WC (P-6m2), free-standing 1.86 nm diameter [2-1-10] nanowire, 76 atoms per repeat, as W38C38 by RPBE on rescaled r2SCAN geometries (remark: not checked against measurements) → energy per atom relative to the bulk crystal at 0 K 0.546 eV atom⁻¹, effective surface energy γ_eff at 0 K (excess energy per nominal area) 3.85 J/m²